First-principles data

formula, space group, functional, remark, formation energy from the elements [eV atom⁻¹]
Rh2CoAl2, "I4/mmm, no. 139", PET-OMat-S (machine-learned potential), -, -0.4
Pb2CdBi2, "I4/mmm, no. 139", r2SCAN, doubtful: it relaxed to a cell whose proportions differ from the given one's by over 8%, 0.2
InHBrI, P3m1, r²SCAN+D3(BJ), -, -0.3
Cu3BiTe4, "P-43m, no. 215", SCAN, doubtful: it includes the strain energy of another functional's geometry, -0.1
VZnGa, P63/mmc, HSE06, doubtful: it includes the strain energy of another functional's geometry, -0.2
Ru5Pt3, "C2/m, no. 12", SevenNet-0 (machine-learned potential), -, 0.0
AgCuZnSiSe4, "I-4, no. 82", HSE06, -, -0.5
ZnHfN2, P3m1, vdW-DF-C09, -, -1.4